Relaxed structures from a DFT study of Mg on In's site at the In core of the 90° Shockley partial in InP (F-43m)

They can include metastable forms and reference structures, such as a clean host or a free molecule. Learned potentials proposed many of the starting structures, and made any amorphous part.

The defect in the dipole's cell (In287MgP288, charge +2, net moment 1 μB), relaxed in r2SCAN:
576
Lattice="20.4103 -20.5032 0.021 22.9027 20.5032 -0.0398 0 0 16.707" pbc="T T T"
P 11.421 -10.676 0.018
P 21.137 -7.262 0.007
P 28.305 -7.258 0.005
In 8.948 -6.357 0.012
In 23.544 -6.396 0.004
In 30.704 -6.422 0.027
P 30.783 -3.859 0.011
P 37.698 -3.925 -0.002
P 8.901 -3.81 0.006
P 16.471 -3.838 -0.002
P 23.692 -3.837 0.002
In 18.914 -2.992 0.004
In 26.098 -2.958 -0.006
P 19.307 -0.45 0.002
P 3.592 -0.45 -0.002
In 8.218 0.521 0.018
P 36.885 2.934 -0.012
P 22.058 2.983 -0.005
P 15.014 3.095 0.005
In 17.392 3.905 0.01
In 24.479 3.859 -0.01
P 17.444 6.446 0.013
P 24.594 6.414 -0.004
P 31.885 6.354 0.036
In 34.308 7.245 -0.011
In 12.675 7.288 -0.008
In 19.839 7.284 0.001
In 27.017 7.257 -0.001
P 12.656 9.819 -0.006
P 19.845 9.834 0.006
P 27.053 9.818 -0.008
In 15.054 10.645 0.039
In 22.242 10.691 -0.009
In 29.473 10.67 0.003
P 22.188 13.25 -0.018
P 29.445 13.232 -0.021
In 17.399 14.032 -0.003
In 24.593 14.096 -0.026
In 31.866 3.776 0.111
P 15.011 13.188 0.092
In 14.531 0.583 0.215
In 33.187 -3.082 0.289
P 33.936 -0.613 0.9
In 12.018 0.61 1.477
P 36.01 -0.628 1.736
P 12.768 -3.73 1.941
P 30.044 -0.496 2.008
In 25.368 0.444 1.995
In 40.868 0.447 2.019
P 11.447 3.06 2.028
In 6.745 3.922 2.038
In 9.064 7.319 2.047
In 23.233 17.507 2.038
P 22.875 20.058 2.009
P 17.636 -17.509 2.079
In 20.042 -16.647 2.079
P 19.918 -14.096 2.085
P 27.089 -14.045 2.075
In 15.03 -13.268 2.093
In 22.318 -13.235 2.083
P 15.037 -10.69 2.09
P 22.288 -10.682 2.086
P 29.451 -10.654 2.087
In 31.864 -9.879 2.097
In 10.219 -9.771 2.108
In 17.461 -9.824 2.094
In 24.683 -9.814 2.089
P 17.515 -7.258 2.101
P 24.721 -7.262 2.09
P 31.848 -7.347 2.098
P 10.245 -7.186 2.088
In 19.94 -6.405 2.096
In 27.119 -6.414 2.088
In 12.69 -6.292 2.05
P 27.225 -3.859 2.08
P 5.22 -3.831 2.099
P 20.093 -3.844 2.101
In 36.518 -3.139 2.101
In 7.654 -2.979 2.08
In 15.257 -2.98 2.086
In 22.518 -2.97 2.085
In 29.621 -3.035 2.096
P 15.842 -0.466 2.149
P 22.921 -0.428 2.062
In 4.774 0.434 2.091
In 18.228 0.421 2.127
P 4.401 2.978 2.06
P 18.5 2.975 2.098
P 25.7 2.989 2.065
In 35.547 3.717 2.075
In 28.158 3.819 2.073
In 20.898 3.85 2.092
In 13.812 3.968 2.056
P 35.511 6.312 2.064
P 21.002 6.407 2.091
P 28.241 6.386 2.081
P 13.852 6.493 2.093
In 30.676 7.23 2.129
In 16.261 7.278 2.101
In 23.405 7.275 2.087
P 16.252 9.819 2.121
P 23.436 9.834 2.082
P 30.709 9.812 2.091
In 18.645 10.668 2.096
In 25.848 10.687 2.078
P 18.592 13.219 2.095
P 25.813 13.25 2.066
In 20.978 14.086 2.074
In 28.229 14.106 2.065
P 20.846 16.643 2.052
In 34.23 -6.529 2.227
P 7.23 -0.411 2.16
P 33.035 2.881 2.249
P 34.168 -3.993 2.413
In 32.349 0.416 2.649
P 12.207 -0.427 3.874
P 39.577 -0.438 4.035
In 28.818 0.426 4.041
In 37.091 0.427 3.982
In 11.637 -2.953 4.077
P 3.549 -0.46 4.131
P 26.429 -0.438 4.135
In 1.139 0.434 4.129
P 14.916 2.979 4.132
P 36.857 2.969 4.143
P 7.921 3.126 4.139
In 39.295 3.839 4.12
In 10.306 3.983 4.105
P 10.265 6.508 4.13
P 29.508 13.297 4.148
P 24.439 16.641 4.134
In 19.643 17.525 4.127
P 21.235 -17.521 4.169
In 23.622 -16.648 4.167
P 16.28 -14.105 4.175
P 23.508 -14.1 4.173
In 18.698 -13.246 4.172
In 25.892 -13.229 4.173
P 11.423 -10.691 4.188
P 18.679 -10.687 4.176
P 25.855 -10.686 4.178
In 13.838 -9.784 4.175
In 21.089 -9.829 4.176
In 28.247 -9.849 4.176
P 21.139 -7.271 4.179
P 28.249 -7.315 4.18
P 13.869 -7.204 4.162
In 30.662 -6.581 4.192
In 16.315 -6.378 4.192
In 23.543 -6.402 4.177
In 9.033 -6.279 4.173
P 30.642 -4.062 4.169
P 37.709 -3.901 4.202
P 16.445 -3.813 4.207
P 23.683 -3.846 4.173
P 9.058 -3.665 4.165
In 3.938 -3.011 4.169
In 18.904 -2.976 4.191
In 26.088 -2.985 4.166
P 19.331 -0.438 4.244
In 14.653 0.419 4.211
In 21.769 0.434 4.183
P 29.352 2.943 4.184
P 22.08 2.983 4.173
In 17.319 3.836 4.175
In 24.5 3.853 4.159
P 31.879 6.344 4.24
P 17.409 6.392 4.189
P 24.613 6.414 4.167
In 34.31 7.226 4.159
In 12.668 7.312 4.177
In 19.808 7.251 4.178
In 27.033 7.271 4.165
P 12.647 9.844 4.181
P 19.83 9.805 4.18
P 27.079 9.841 4.162
In 15.059 10.627 4.216
In 22.227 10.673 4.171
In 29.502 10.713 4.169
P 22.177 13.231 4.162
In 17.4 14.048 4.188
In 24.579 14.082 4.151
In 8.26 0.612 4.267
In 31.848 3.766 4.332
P 15.031 13.162 4.268
In 32.927 -3.118 4.492
P 32.249 -0.631 5.129
In 10.971 0.625 5.794
P 30.169 -0.629 5.951
P 36.129 -0.501 6.129
In 40.814 0.433 6.129
P 5.211 -3.857 6.246
In 29.583 -3.122 6.242
In 7.633 -2.986 6.226
P 7.054 -0.461 6.239
In 4.656 0.439 6.222
P 4.395 2.987 6.235
P 11.431 3.086 6.193
In 28.124 3.849 6.246
In 6.753 3.909 6.249
In 13.851 3.881 6.238
P 13.838 6.427 6.25
P 35.56 6.398 6.249
In 9.065 7.31 6.224
In 25.847 10.672 6.25
P 25.806 13.236 6.238
In 20.974 14.089 6.245
In 28.223 14.083 6.23
P 20.834 16.648 6.22
In 23.22 17.511 6.216
P 22.845 20.063 6.159
P 17.607 -17.519 6.253
In 20.02 -16.658 6.254
P 19.905 -14.104 6.264
P 27.09 -14.055 6.267
In 15.074 -13.227 6.267
In 22.307 -13.244 6.263
P 15.056 -10.661 6.262
P 22.279 -10.69 6.268
P 29.452 -10.658 6.265
In 31.859 -9.859 6.293
In 10.22 -9.789 6.274
In 17.481 -9.82 6.266
In 24.675 -9.823 6.266
P 17.533 -7.26 6.266
P 24.708 -7.273 6.269
P 31.847 -7.325 6.303
P 10.235 -7.199 6.266
In 19.955 -6.407 6.269
In 27.108 -6.443 6.273
In 12.675 -6.323 6.265
P 20.106 -3.85 6.269
P 27.19 -3.892 6.267
P 12.737 -3.728 6.274
In 22.528 -2.978 6.266
In 36.51 -3.047 6.273
In 15.246 -2.934 6.305
P 22.923 -0.436 6.275
In 18.093 0.429 6.315
In 25.337 0.458 6.253
P 18.479 2.971 6.265
P 25.681 3 6.259
In 20.89 3.839 6.256
In 35.642 3.84 6.274
P 20.998 6.398 6.263
P 28.23 6.408 6.262
In 16.24 7.257 6.278
In 23.404 7.263 6.254
In 30.663 7.254 6.304
P 16.244 9.801 6.303
P 23.435 9.823 6.256
P 30.702 9.827 6.265
In 18.64 10.65 6.268
P 18.595 13.2 6.266
In 34.241 -6.52 6.37
P 15.616 -0.385 6.42
P 33.222 2.938 6.429
P 34.193 -3.979 6.486
In 33.847 0.464 6.819
P 10.53 -0.468 8.067
In 29.119 0.436 8.194
In 37.366 0.402 8.164
P 21.229 -17.523 8.342
In 23.616 -16.649 8.341
P 23.516 -14.097 8.35
In 25.895 -13.198 8.345
P 13.89 -7.225 8.342
P 8.86 -3.843 8.343
In 3.964 -3.015 8.338
In 11.283 -2.956 8.268
In 26.101 -2.957 8.349
P 3.532 -0.465 8.318
P 39.756 -0.455 8.269
P 26.629 -0.43 8.265
In 1.098 0.426 8.308
In 21.729 0.437 8.345
In 8.173 0.455 8.314
P 36.883 2.933 8.342
P 7.943 3.006 8.312
P 29.388 2.974 8.312
P 15.005 3.097 8.348
In 39.295 3.849 8.318
In 24.48 3.859 8.345
In 10.284 3.96 8.281
P 24.595 6.414 8.35
P 10.257 6.485 8.307
In 34.309 7.241 8.342
In 12.668 7.277 8.333
P 12.652 9.81 8.344
P 27.053 9.817 8.345
In 22.238 10.687 8.344
P 22.183 13.245 8.335
P 29.442 13.231 8.33
In 17.397 14.029 8.35
In 24.587 14.09 8.325
P 24.454 16.65 8.304
In 19.641 17.492 8.316
P 16.284 -14.097 8.358
In 18.7 -13.24 8.356
P 11.421 -10.678 8.371
P 18.678 -10.681 8.358
P 25.878 -10.654 8.354
In 13.843 -9.802 8.356
In 21.089 -9.823 8.357
In 28.279 -9.812 8.356
P 21.14 -7.264 8.361
P 28.305 -7.261 8.362
In 8.958 -6.409 8.357
In 16.334 -6.404 8.357
In 23.546 -6.396 8.358
In 30.704 -6.423 8.381
P 30.783 -3.86 8.365
P 37.696 -3.928 8.351
P 16.477 -3.845 8.357
P 23.696 -3.837 8.356
In 18.925 -2.992 8.361
P 19.308 -0.449 8.372
P 22.059 2.983 8.352
In 17.387 3.903 8.357
P 17.44 6.443 8.365
P 31.884 6.353 8.39
In 19.835 7.281 8.353
In 27.018 7.255 8.353
P 19.841 9.831 8.359
In 15.05 10.64 8.39
In 29.474 10.664 8.356
P 15.009 13.184 8.445
In 31.867 3.775 8.465
In 33.187 -3.083 8.643
In 14.559 0.586 8.57
P 33.937 -0.613 9.254
In 12.041 0.648 9.786
P 36.011 -0.629 10.091
P 12.736 -3.696 10.315
In 25.371 0.445 10.349
P 11.451 3.079 10.336
P 17.634 -17.512 10.434
In 20.039 -16.648 10.435
P 19.917 -14.097 10.44
P 27.09 -14.057 10.427
In 15.031 -13.272 10.447
In 22.316 -13.236 10.437
P 15.039 -10.693 10.446
P 22.288 -10.683 10.441
P 29.453 -10.675 10.442
In 31.862 -9.886 10.447
In 17.464 -9.83 10.448
In 24.683 -9.814 10.441
P 24.722 -7.263 10.444
P 10.237 -7.193 10.449
In 19.945 -6.409 10.45
In 27.12 -6.415 10.443
In 12.673 -6.298 10.403
P 5.208 -3.853 10.444
P 27.227 -3.86 10.435
In 15.276 -2.958 10.43
In 22.523 -2.971 10.439
In 29.623 -3.036 10.45
P 7.126 -0.479 10.419
P 30.045 -0.496 10.361
P 22.925 -0.429 10.419
In 4.668 0.427 10.4
In 40.863 0.445 10.379
P 4.398 2.978 10.411
P 18.491 2.977 10.45
P 25.701 2.989 10.42
In 35.547 3.716 10.43
In 20.893 3.849 10.446
In 28.159 3.819 10.427
In 6.748 3.912 10.361
In 13.82 3.981 10.402
P 35.51 6.312 10.419
P 20.999 6.405 10.444
P 28.241 6.386 10.435
P 13.848 6.501 10.441
In 9.071 7.294 10.4
In 23.402 7.272 10.44
P 23.433 9.83 10.435
P 30.708 9.811 10.446
In 18.644 10.668 10.45
In 25.844 10.679 10.433
P 18.59 13.218 10.448
P 25.804 13.242 10.419
In 20.976 14.085 10.427
In 28.221 14.085 10.423
P 20.843 16.641 10.405
In 23.229 17.505 10.392
P 22.869 20.056 10.374
In 10.22 -9.783 10.465
P 31.846 -7.353 10.451
P 17.52 -7.263 10.456
P 20.1 -3.848 10.455
In 36.517 -3.141 10.455
In 7.643 -3.034 10.477
P 15.828 -0.451 10.528
In 18.226 0.425 10.497
In 30.676 7.229 10.483
In 16.26 7.28 10.454
P 16.25 9.82 10.473
In 34.228 -6.532 10.58
P 33.035 2.881 10.603
P 34.167 -3.996 10.766
In 32.35 0.415 11.002
P 12.042 -0.351 12.273
In 37.092 0.426 12.338
P 39.578 -0.439 12.397
In 28.821 0.427 12.394
In 10.359 3.93 12.443
P 21.236 -17.523 12.523
In 23.622 -16.649 12.523
P 16.28 -14.107 12.529
P 23.508 -14.102 12.527
In 18.697 -13.247 12.527
In 25.89 -13.229 12.521
P 11.423 -10.688 12.547
P 18.679 -10.689 12.531
P 25.856 -10.687 12.529
In 28.251 -9.856 12.528
In 13.835 -9.776 12.524
In 21.089 -9.83 12.53
P 21.14 -7.273 12.533
P 28.25 -7.321 12.533
P 13.865 -7.193 12.509
In 30.662 -6.584 12.545
In 16.314 -6.377 12.54
In 23.544 -6.402 12.53
In 9.032 -6.293 12.547
P 30.642 -4.064 12.522
P 16.443 -3.812 12.55
P 23.684 -3.847 12.527
P 9.058 -3.678 12.535
In 3.94 -3.017 12.525
In 18.903 -2.978 12.538
In 26.088 -2.984 12.52
In 11.627 -2.912 12.496
P 3.556 -0.462 12.503
P 26.432 -0.438 12.489
In 1.139 0.431 12.493
In 21.768 0.433 12.538
In 7.819 0.662 12.509
P 29.353 2.944 12.538
P 14.9 2.984 12.487
P 22.077 2.982 12.526
P 36.857 2.968 12.498
P 7.936 3.143 12.495
In 17.311 3.833 12.529
In 39.295 3.838 12.476
In 24.498 3.852 12.513
P 17.405 6.39 12.541
P 24.611 6.413 12.521
P 10.264 6.463 12.489
In 19.806 7.249 12.532
In 34.31 7.229 12.514
In 12.661 7.305 12.528
In 27.032 7.27 12.52
P 12.642 9.837 12.534
P 19.829 9.804 12.533
P 27.077 9.839 12.517
In 22.226 10.672 12.525
In 29.5 10.71 12.528
P 22.176 13.23 12.515
P 29.504 13.293 12.507
In 17.398 14.046 12.542
In 24.578 14.081 12.507
P 24.44 16.64 12.485
In 19.643 17.524 12.482
P 37.708 -3.902 12.556
P 19.331 -0.44 12.604
In 14.583 0.422 12.564
P 31.88 6.345 12.595
In 15.056 10.623 12.569
P 15.028 13.159 12.621
In 31.849 3.767 12.685
In 32.927 -3.119 12.845
P 32.249 -0.633 13.482
P 30.17 -0.63 14.304
P 36.128 -0.501 14.484
In 40.823 0.433 14.489
In 11.356 0.645 14.472
P 22.859 20.065 14.528
P 17.61 -17.519 14.608
In 20.024 -16.659 14.611
P 19.906 -14.104 14.619
P 27.092 -14.042 14.617
In 15.073 -13.223 14.618
In 22.308 -13.244 14.618
P 15.053 -10.658 14.61
P 22.279 -10.69 14.622
P 29.456 -10.667 14.616
In 31.86 -9.86 14.648
In 10.221 -9.773 14.634
In 17.478 -9.816 14.618
In 24.674 -9.824 14.617
P 17.529 -7.257 14.616
P 24.708 -7.273 14.622
P 10.241 -7.187 14.636
In 19.951 -6.406 14.62
In 27.108 -6.443 14.624
In 12.68 -6.279 14.612
P 20.102 -3.85 14.62
P 27.189 -3.892 14.62
P 5.214 -3.846 14.6
P 12.741 -3.708 14.644
In 29.582 -3.123 14.595
In 7.655 -3.025 14.627
In 15.219 -2.951 14.645
In 22.524 -2.979 14.618
In 36.511 -3.047 14.628
P 7.134 -0.456 14.622
P 22.927 -0.438 14.627
In 4.687 0.431 14.595
In 25.339 0.458 14.606
P 4.405 2.982 14.587
P 18.471 2.97 14.618
P 25.681 3 14.612
P 11.462 3.141 14.586
In 20.884 3.837 14.609
In 28.124 3.85 14.599
In 35.642 3.841 14.628
In 6.749 3.93 14.622
In 13.894 3.923 14.608
P 20.997 6.397 14.617
P 28.231 6.408 14.616
P 35.56 6.4 14.604
P 13.847 6.458 14.607
In 9.075 7.3 14.581
In 16.253 7.27 14.633
In 23.403 7.263 14.607
P 23.435 9.824 14.61
P 30.705 9.83 14.622
In 18.645 10.656 14.622
In 25.848 10.675 14.605
P 18.598 13.204 14.62
P 25.808 13.239 14.592
In 20.977 14.092 14.6
In 28.225 14.09 14.593
P 20.839 16.651 14.574
In 23.227 17.513 14.571
P 31.848 -7.326 14.657
In 34.241 -6.521 14.724
In 18.067 0.428 14.663
In 30.663 7.257 14.659
P 16.248 9.811 14.657
P 34.193 -3.98 14.84
P 15.585 -0.389 14.759
P 33.222 2.938 14.783
In 33.846 0.464 15.172
P 10.501 -0.529 16.498
In 29.119 0.435 16.547
In 37.366 0.403 16.516
Mg 11.318 -2.979 16.643
P 39.755 -0.455 16.621
P 26.628 -0.431 16.619
P 21.238 -17.524 16.695
In 23.625 -16.652 16.701
P 16.283 -14.094 16.71
P 23.519 -14.098 16.702
In 18.7 -13.237 16.709
In 25.894 -13.193 16.703
P 18.676 -10.678 16.711
P 25.878 -10.65 16.705
In 13.842 -9.795 16.704
In 21.087 -9.821 16.71
In 28.279 -9.807 16.703
P 13.888 -7.226 16.684
In 16.327 -6.395 16.706
In 3.975 -3.007 16.701
In 1.141 0.427 16.668
In 21.726 0.436 16.691
P 29.388 2.974 16.666
P 7.946 3.053 16.677
In 39.297 3.852 16.671
In 10.3 3.977 16.693
P 10.265 6.499 16.673
P 24.463 16.658 16.658
In 19.644 17.493 16.67
